DFT results

r²SCAN gives Ru_Fe in CaIrFeGe₂ (calcium iridium iron germanide) (space group I4̄m2) (1 of 5 replaced) a unit-cell parameter a of 4.084 angstrom, a cell length c of 10.60 angstrom, a ⟨d_NN⟩ (dopant site, 4-fold coordination) of 2.415 angstrom and a ΔV_atom/V_atom of 0.520 %. r²SCAN predicts that a neutral Ge vacancy (site 1 of 2) in YIr4Ge6 (space group I-42m) (33-atom cell, from the pure elements) (remark: doubtful) has an E_f of 0.55 eV. r2SCAN+SOC predicts that Ru substituting for Ge in Hf3Ge2 (space group P4/mbm) (1 in 12) has a mean density of states in a window of roughly ±0.4 eV centred on E_F of 0.627 states/eV per atom. LDA gives ordered Ga₀.₂Al₀.₈P₀.₂Sb₀.₈ (space group Imm2) (remark: doubtful: it includes the strain energy of another functional's geometry) an E_form of -0.17 eV atom⁻¹. r²SCAN gives the (101̄1) facet of Ca-Sn-Bi compound CaSn₂Bi₂ (space group R3̄m) (7.7 Å thick film) a WF of 4.23 eV. HSE06 predicts that the (001) facet of MoGaO₃ (molybdenum gallium oxide) (space group C2/c) (7.8 Å thick film) (remark: not the ground state; doubtful) has a total magnetic moment per atom of 0.27 μ_B/atom. PET-MAD-S 1.6 (machine-learned potential) gives the Ba-Au compound Ba₄Au₃ (space group P1̄) a bulk modulus B of 23 GPa. PET-OMat-S (machine-learned potential) predicts that the (110) surface of ReGaSi (space group P4/nmm) (4.5 Å film) has a surface energy σ of 1.79 J m⁻². HISS predicts that a 2D form of RhPCl₂ (space group P3m1) (layer count 2) has a calculated energy band gap of 2.97 eV. SevenNet-l3i5 (machine-learned potential) predicts that Y₄ScSb₅ (yttrium scandium antimonide) (space group I4/m) (remark: without LO-TO splitting) has a highest optical phonon frequency at Γ of 179 cm⁻¹. r2SCAN+rVV10 predicts that W₃Se₂Te₄ (space group P3m1) has a unit-cell parameter a of 3.451 angstrom and a cell length c of 21.49 angstrom. PBEsol gives V_Se[0] (site 1 of 3) in a sheet of Hf₂Pt₃S₇Se₃ (30 atoms per supercell) (remark: doubtful) an electron affinity χ of 4.77 eV. AM05 predicts that the (112̄0) facet of Sr-Ca-Ni-Zn compound SrCaNiZn (space group R3m) (8.3 Å thick film) has a WF of 1.79 eV. r2SCAN+D3(BJ) predicts that Bi2TeO5 (space group Aem2) has an E_form of -1.30 eV atom⁻¹. BEEF-vdW gives CaBiS₂Cl (100) (space group C2/m) (6.6 Å thick film) (remark: doubtful: it includes the strain energy of another functional's geometry) a surface energy σ of 0.42 J m⁻². r²SCAN predicts that Nb16MoRh15 (space group I4/mmm) has a mean density of states in a window of roughly ±0.4 eV centred on E_F of 0.842 states/eV per atom. SG4 gives S substituting for Br (site 1 of 2) in Ag2SnGeBr6 (space group R3) (1 in 18) an energy of substitution of 1.13 eV. r²SCAN predicts that In3Ga3NP4As (space group P1) has an E_form of -0.36 eV atom⁻¹. Experiment gives SrSnO3 (perovskite, Pnma) an optical gap of 4.06 eV. DSH gives SrSnO₃ (strontium tin oxide) (space group Imma) a calculated widest gap in the density of states around E_F of 4.548 eV and a calculated energy separation between the highest filled and lowest empty states of 4.548 eV. PET-MAD-S 1.6 (machine-learned potential) predicts that the Ba-Au-In compound Ba₈AuIn₂ (space group C2/m) has an E_form of -0.41 eV atom⁻¹. PBEsol gives V_Ca[0] in Sr-Ca-Au compound SrCa₂Au (space group P4/mmm) (32-atom supercell, elemental reference states) an E_f of 1.46 eV. HSE06 gives the (112̄0) facet of KAgF₆ (potassium silver fluoride) (space group R3̄m) (11.5 Å thick film) an electron affinity χ of 7.90 eV. HSE06 predicts that a 2D form of PtSe₂Br₂ has an electron affinity χ of 5.18 eV. optB88-vdW predicts that In7RuSb8 (space group P-4m2) (far pair) has a net magnetic moment of the simulation cell (spin only) of 0.007 μB and a largest atomic spin magnetic moment of 0.001 μB. mBEEF predicts that V_Ga[0] (site 4 of 4) in Ga₃As₂Sb (space group R3) (24 atoms per supercell) (remark: doubtful: the moment doesn't fit the electron count, so bands are partly filled on this k-mesh) has a net magnetic moment of the simulation cell (spin only) of 1.518 μB and a largest atomic spin magnetic moment of 0.178 μB. r²SCAN gives Ta3V3N10 (space group Amm2) an orientationally averaged effective hole mass (harmonic average) of 0.456 m_0. PBEsol predicts that C_N in Y₂InN (yttrium indium nitride) (space group R3̄m) (1 of 7 replaced) has a mean density of states in a window of roughly ±0.4 eV centred on E_F of 0.593 states/eV per atom. HSE06 gives the (11-20) surface of La2NiCuO6 (space group R-3) (8.2 Å film) a calculated energy band gap of 0.00 eV. PBEsol gives a neutral Cu-on-Ag antisite (5-fold site) in La2Ag3CuSn4 (space group P-4m2) (30-atom cell, from the pure elements) an E_f of -0.12 eV. PET-OMat-S (machine-learned potential) predicts that BaAlGeF (space group P4/nmm) has a mean atomic volume of 22.8 Å3/atom. PBEsol gives the (110) facet of VSnO₄ (vanadium tin oxide) (space group I4₁md) (6.9 Å thick film) a mean density of states in a window of roughly ±0.2 eV centred on E_F of 0.256 states/eV per atom, a degree of spin polarisation around E_F of 40.96 % and a largest atomic spin magnetic moment of 0.957 μB. r2SCAN+rVV10+SOC gives the Hf-Ru-Rh compound Hf₂RuRh (space group Fm3̄m) a mean atomic volume of 16.8 Å3/atom.